Calculated properties

Ir2Si-terminated MnP-type IrSi(101) / 4 atomic planes of hcp Ru(0001) / Ir2Si-terminated MnP-type IrSi(101) junction, stacked bottom to top, 3:12:3 surface unit cells, max. strain 2.8%, parallel close-packed directions, aligned electrodes | DFT (r2SCAN) (remark: an idealized interface; a lower structure may exist) | interlayer spacing (between the Ru and the upper IrSi): 2.21 Å | shortest Ru–Si distance across the interface between Ru and the upper IrSi: 2.35 Å | shortest Ru–Ir distance across the interface between Ru and the upper IrSi: 2.54 Å
non-crystalline In–Ga–Zn oxide with [In]:[Ga]:[Zn] = 2:2:1, Ga atom (neighbours O at 1.89, 1.95, 2.04 and 2.04 Å; H at 1.58 Å; nearest metal Ga at 2.89 Å; 1.58 Å from the defect) at interstitial H (charge -1; as H on metal; nearest metals Ga at 1.6 Å, In at 2.7 Å, Zn at 2.8 Å, In at 3.1 Å and Ga at 3.5 Å) | HSE06 ΔSCF on r2SCAN geometries (remark: not checked against measurements; a learned potential made the glass; usually not the lowest form at this charge; includes a lasting rearrangement of the glass; without the cell's charged background, about 0.2 eV higher per unit of positive charge) | Ga 2p core-level binding energy shift relative to the Ga average in the defect-free film: -0.18 eV
amorphous SiO2 with 4.1 Si-CH3 groups/nm², C atom (bonded to 3 H and C; C-C 1.51 Å) of intact adsorbed AlMe2(OiPr), surface concentration Γ = 0.69 nm⁻² | PBEsol ΔSCF on r2SCAN+rVV10 geometries (remark: not checked against measurements; one small patch, and a learned potential made the glass) | C 1s ΔBE relative to C bound to 3 H and C in gas-phase DMAI: -0.21 eV
SiH3(NMe2) adsorbed on amorphous InGaZnO4 with 6.9 OH per nm², associative (non-dissociative) adsorption at 0.86 nm⁻² | r2SCAN+rVV10 (remark: partly dissociated, with a bond stretched by over 18%; one small patch, and a learned potential made the glass; the surface is metastable, as it has a lower form) | surface deformation energy: 1.91 eV | adsorbate contribution to the deformation energy: 2.78 eV | interaction energy of adsorbate and substrate frozen in their adsorbed geometries: -6.02 eV | E_ads,nl (nonlocal dispersion part of the adsorption energy): -0.44 eV
4 ML MoSe2 film with an AbA-CaC-AbA-BcB stacking pattern, site order: bottom to top, uppercase = anion | HSE06 on r2SCAN+rVV10 geometries (remark: not checked against measurements) | electrostatic potential offset of layer 2 relative to layer 1 (averaged over each layer's atoms, layers labelled from the bottom): 52.7 mV | electrostatic potential offset of layer 3 relative to layer 2 (averaged over each layer's atoms, layers labelled from the bottom): -46.6 mV | electrostatic potential offset of layer 4 relative to layer 3 (averaged over each layer's atoms, layers labelled from the bottom): -54.1 mV
single Ag atom on free-standing monolayer 1H-MoS2 with one S of the top layer substituted by O | RPBE on r2SCAN+rVV10 geometries (remark: not checked against measurements) | crossing barrier from the upper face to the lower face, with the landed adatom as initial state: 6.71 eV | E_b(bottom→top) through the sheet, referenced to the landing site: 6.73 eV
amorphous In-Zn-O with In:Zn = 2:1, O atom (bonded to 3 In and 1 Zn; 3.44 Å from the defect) at interstitial H (charge -1; as a hydroxyl; nearest metals Zn at 2.6 Å, In at 2.7 Å, In at 2.8 Å, Zn at 2.9 Å and In at 3.1 Å) | DFT (r2SCAN) (remark: not checked against measurements; a learned potential made the glass; it may ionize in a larger cell; metals trap two of the electrons, and in HSE06 such forms are almost never as stable as charge +1; without the cell's charged background, about 0.2 eV higher per unit of positive charge; with the core hole its sign may differ) | O 1s BE shift (initial state only) vs. mean O BE of the defect-free film: 0.25 eV | O 1s BE shift (initial state only, same atom, defective minus pristine): -0.47 eV
(Be, Hf)-codoped w-AlN with Be on 16.7% and Hf on 16.7% of cation sites, zero stress, single Al32Be8Hf8N48 SQS, monodomain state | DFT-LDA (remark: not checked against measurements) | second-order elastic constant C11: 317 GPa | second-order elastic constant C12: 149 GPa | second-order elastic constant C13: 136 GPa | second-order elastic constant C33: 259 GPa | second-order elastic constant C44: 106 GPa
gas-phase reaction MgCp(NHtBu) → MgCp + NHtBu | a collision-limit estimate on ωB97M(2)//PBE0-D3(BJ) (remark: not checked against measurements) | log10 of the upper limit to the high-pressure-limit rate constant (s⁻¹) at 200 °C: -16.4 | log10 of the upper limit to the high-pressure-limit rate constant (s⁻¹) at 300 °C: -10.2 | log10 of the upper limit to the high-pressure-limit rate constant (s⁻¹) at 400 °C: -5.9
gaseous ZrCl2I, name: dichloroiodozirconium | ωB97M-V//ωB97X-D3(BJ) | Zr 4d AO contribution to the ionized MO (vertical ionization): 73 % | Zr 5s AO contribution to the ionized MO (vertical ionization): 21 % | residual weight of the vertically ionized orbital after projecting out the occupied free-atom shells: 5 % | r.m.s. radius of the orbital that loses an electron on vertical ionisation: 1.5 Å
non-crystalline In–Ga–Zn oxide with [In]:[Ga]:[Zn] = 3:1:2, nearest metal to an H on metal at an O vacancy holding one H (charge +1) | LAK on r2SCAN geometries (remark: such values missed their lab check, which had only other elements; a learned potential made the glass; some sites aren't minima in HSE06; some sites include a lasting rearrangement of the glass) | mean abs(C_Q) of ¹¹⁵In over 9 sites where the atom is In: 203 MHz | smallest absolute ¹¹⁵In quadrupole coupling constant C_Q among 9 sites where the atom is In: 97 MHz | max. absolute ¹¹⁵In QCC (C_Q, 9 In sites): 288 MHz | 1σ spread in the magnitude of C_Q(¹¹⁵In) across 9 In sites: 63 MHz | size of the quadrupole coupling C_Q of ¹¹⁵In (mean over the 6 sites where it's bonded to 4 O and 1 H): 192 MHz | size of the quadrupole coupling C_Q of ¹¹⁵In (mean over the 3 sites where it's bonded to 5 O and 1 H): 226 MHz
self-localized holes in the peroxide configuration (q = +2) in an amorphous In-Zn-O network with 1 In to every 3 Zn, on atoms within a few Å of an O site at the VBM, initial O–Zn bond lengths 1.91, 1.93, 1.97 and 2.18 Å | DD-PBE0 (remark: a learned potential made the glass; not checked against measurements, and a related check on crystals missed; a single hole may be bound too weakly; one site in one model) | effective electron correlation energy (U): -0.80 eV
Sn at the coincidence-site interface formed by Cu(111) and wurtzite-type AlN(000-1) with N termination, one solute atom per 0.72 nm², with AlN strained -2.2% and -2.2% to fit a 13:9 surface-cell match at 13.9° rotation | DFT (r2SCAN) (remark: not checked against measurements; an idealized interface, with no sites tried inside the AlN; the fracture surfaces are metastable; the conductor would break within itself first) | ΔE_seg^s, bulk Cu substitutional site → Cu fracture surface (negative if segregation is favored): -1.92 eV
Ru(0001), with a quarter layer of O in hcp hollows (2×2) versus amorphous SiO2 with 4.1 OH per nm², initial uptake of tricarbonyl(trimethylenemethane)ruthenium with no inhibitor, precursor at 10 Pa | transition-state theory on optB88-vdW//r2SCAN+rVV10 (no better than guessing on published processes) (remark: r2SCAN+rVV10 missed its lab check on sticking probabilities; first steps on ideal surfaces, not a film's selectivity; one patch of a glass that a learned potential made; the limits are for a further step that takes 1 s or no time; the reference surface relaxed to a lower form; the slab has a lower form; this approach missed its lab check on selectivity; uptake on O-covered Ru may be too high) | lower limit of log10 of the uptake rate on O-covered Ru over that on SiO2 (250 °C): 4.7 | lower limit of log10 of the uptake rate on O-covered Ru over that on SiO2 (350 °C): 4.8 | upper limit of log10 of the uptake rate on O-covered Ru over that on SiO2 (250 °C): 6.9 | upper limit of log10 of the uptake rate on O-covered Ru over that on SiO2 (350 °C): 8.7
aqueous-phase Ge–H scission of GeH3-H by the HF2⁻ ion, direct reaction in 1 M etchant without forming an adduct, 3 extra explicit solvent waters | ωB97M-V/SMD//B3LYP-D4 (remark: this method missed its lab check; ωB97M-V's barriers for Ge and SiGe are far above those from measured etch rates) | Gibbs energy of activation at 25 °C taken as the largest increase from the reactants or any preceding minimum: 128.3 kJ mol⁻¹ | log10 of the pseudo-first-order Eyring rate constant per bond in s⁻¹ at 25 °C and 1 mol/L etchant: -9.7 | log_10 of the per-bond second-order Eyring rate constant (M⁻¹ s⁻¹) at 25 °C in the dilute limit: -9.7
polar Pca2₁ phase of Hf0.5Zr0.5O2 with 6.25 cat.% Pb and compensating vacancies on 3.12% of O sites, fully relaxed, one Hf15Zr15Pb2O62 SQS, uniform shift-across (SA) switching path through Pbcm, O passing through the cation planes | DFT (r2SCAN) (remark: not checked against measurements) | polarization reversal barrier: 141.7 meV per formula unit | ΔE between final and initial polarization states, E_final − E_initial, with dopants kept on their original sites: 1.4 meV per formula unit | switched charge density along c divided by two (P_s): 65.0 μC/cm²
gaseous Ni(O)H⁻, triplet, anion of: hydridooxonickel | ωB97X-D3(BJ) | ZPVE: 0.190 eV
Al on Hf's site in a stack of amorphous HfO2 and amorphous SiO2 between TiN(001) electrodes with 1.7 more O per nm², 2.4 Å from the outermost electrode plane at interface 1 (with a-HfO2), site bonded to 1 N and 6 O, 8.6×10¹³ cm⁻² | DFT (PBEsol) (remark: one site in one model) | Bader electron transfer from the defect to the electrode: -0.34 | Bader partial charge of Al: 2.52 e
H/Si(001)-(2×1), reaction Si3H8(g) + H* → Si2H5* + SiH4(g) (exchange with a surface group; the molecule's Si atom gives one of its own H atoms to the leaving group, and takes the surface's) at a surface Ge atom next to Ge, in-plane supercell area 2.36 nm² | transition-state theory on rev-vdW-DF2//r2SCAN+rVV10 (remark: not checked against measurements) | log10 r (r in s⁻¹ per free site), from the gas phase at 1 Torr and 400 °C: -8.7 | log10 r (r in s⁻¹ per free site), from the gas phase at 1 Torr and 600 °C: -6.4 | log10 r (r in s⁻¹ per free site), from the gas phase at 1 Torr and 800 °C: -4.9 | log10 r (r in s⁻¹ per free site), from the gas phase at 1 Torr and 1000 °C: -3.9 | log10[k(400 °C)/s⁻¹], starting from the adsorbed state: 0.3 | log10[k(600 °C)/s⁻¹], starting from the adsorbed state: 3.2
Al2O3/In0.5Ga0.5As(001) stack (cation-terminated substrate), mean line of the regular Al atoms inside the amorphous Al2O3 in a stack | PBEsol on HSE06 geometries (remark: one small model of the interface; the alloy is an ordered stand-in; the frozen core made Al's shifts 12% off in test molecules) | σ of the initial-state Al 2p core-level shifts over atoms: 0.31 eV
the reaction Ru(C6H6)(chd)* → Ru(cyclo[CH2CHCHCHCHCH])(C6H6)* + H* on Ru(0001) precovered with 1.3 chd per nm², 1.59 nm² cell, chd: 1,3-cyclohexadiene | harmonic transition-state theory on RPBE//rev-vdW-DF2 (remark: the search may have missed a lower arrangement of the layer; may be too fast, as any rise to the separated fragments isn't counted; the reactant is unbound in this method, so this means little) | log10 of the forward rate coefficient in s⁻¹ at 200 °C: 8.6 | log10 of the forward rate coefficient in s⁻¹ at 300 °C: 9.3 | log10 of the forward rate coefficient in s⁻¹ at 400 °C: 9.9
breaking of the Si-N bond in a cluster model of SiBN, Si(NH2)3-NHBH2, on reaction with HF in the aqueous phase, associative attack at 1 molar etchant, with 3 more water molecules included explicitly | ωB97M-V/SMD//B3LYP-D4 (remark: this method missed its lab check) | product-complex free energy at 25 °C, referenced to the free reactants: -89.5 kJ mol⁻¹
beta-SrSi2 (I41/amd, no. 141), crystal structure from r2SCAN | r2SCAN with spin–orbit coupling + Boltzmann transport with a constant mean free path (remark: the same calculation in r2SCAN missed its lab check; a component's sign depends on the scattering that is assumed) | ordinary R_H at 295 K (H ∥ a, low-field limit, negative if electron-like): 1.93 ×10⁻¹⁰ m³/C | ordinary Hall coefficient R_0 in the low-field limit (T = 295 K, H ∥ c, negative for electrons): -1.16 ×10⁻¹⁰ m³/C | ordinary ⟨R_H⟩ (295 K, B → 0, orientation average): 0.898 ×10⁻¹⁰ m³/C
non-crystalline In–Ga–Zn oxide with [In]:[Ga]:[Zn] = 4:1:1, O atom (bonded to 4 In; to 3 In without the defect; 2.76 Å from the defect) at interstitial H (charge +1; as a hydroxyl; nearest metals Zn at 2.2 Å, Zn at 2.3 Å, In at 2.7 Å, In at 2.7 Å and In at 2.8 Å) | HSE06 on r2SCAN geometries (remark: such values missed their lab check; a learned potential made the glass; includes a lasting rearrangement of the glass) | ¹⁷O quadrupole coupling C_Q (eQV_zz/h): 4.13 MHz
ZnTe (F-43m, no. 216), point defect B_Te | DD-RSH-CAM (remark: a further charge may be stable) | maximum stable charge state: 0.00 e | q_min (lowest stable charge state): -3 e
clean Si(001)-(2×1) with a top layer of Ge, reaction S (adatom) + Ge (top layer) → S (top layer) + Ge (adatom) (an adatom's exchange into the top layer), in-plane supercell area 2.36 nm² | RPBE//r2SCAN+rVV10 (remark: not checked against measurements) | energy of reaction: -0.52 eV
wurtzite AlN with Mg on 8.33% of the cation sites and Hf on 8.33% of the cation sites, stress-free, one quasi-random Al40Mg4Hf4N48 cell | DFT (PBEsol) | open-circuit LA velocity along c, v_L^D: 8.85 km s⁻¹
HfB2 (P6/mmm, no. 191), Cu diffusion via vacancies, Hf-site substitutional–vacancy pair, vacancy also on the Hf site | PBEsol on r2SCAN geometries (remark: not checked against measurements; may not be converged with the cell's size) | solute–vacancy binding energy (positive = attractive): -0.18 eV
(111) surface of iridium with one adatom, reaction Ir* + 2 HCl(g) + 3 CO(g) → IrCl2(CO)3(g) + H2(g) at the added Ir atom (originally bonded to 3 Ir), 1.59 nm² slab cell | RPBE//r2SCAN+rVV10 (remark: not checked against measurements; its electronic state is in doubt) | overall ΔE per removed atom: -3.02 eV
bare W(110) surface, C atom (bonded to H and 2 C, and to 2 W of the surface; C-C 1.48 to 1.52 Å, C-surface W 2.29 to 2.49 Å) of intact adsorbed RuCp2, surface concentration Γ = 0.88 nm⁻² | r2SCAN ΔSCF on r2SCAN+rVV10 geometries (remark: its lab check passed, but had no case like this; partly dissociated, with a bond stretched by over 18%) | C 1s core-level binding energy (CLBE, Fermi-level reference, aligned to one measured peak): 284.86 eV
non-crystalline In–Ga–Zn oxide with [In]:[Ga]:[Zn] = 5:1:6, O atom (of a hydroxyl; neighbours Zn at 2.01 Å (which has 4 O), In at 2.17 Å (5 O), Zn at 2.32 Å (5 O); H at 0.990 Å; 0.99 Å from the defect) at interstitial H (charge +1; as a hydroxyl; nearest metals Zn at 2.4 Å, Zn at 2.4 Å, In at 2.5 Å, Zn at 2.8 Å and In at 2.9 Å), convolved with a 1 eV broadening function, energies calibrated on the observed peak of ZnO | r2SCAN with a full core hole (remark: not checked against measurements; a learned potential made the glass) | O K-edge XAS peak cross-section (1st of 3 peaks): 1.10 Mb | absolute height of the 2nd of 3 peaks in the oxygen K-edge absorption spectrum: 1.04 Mb | O K-edge absorption cross section at the 3rd of 3 peaks: 0.43 Mb
Al2SiO5 in non-crystalline form, reaction Al-O + H2O → Al-OH + H-O of one molecule with one Al-O bond, lowest located in a site search for this bond type | rev-vdW-DF2 on r2SCAN+rVV10 geometries (remark: barely checked against measurements; a learned potential made the glass; probably about 0.2 eV too low, to judge by coupled cluster on molecules; the search is unsure in glasses with a metal; a higher saddle may lie on the way) | reaction barrier measured from the free molecule and the empty glass: -0.96 eV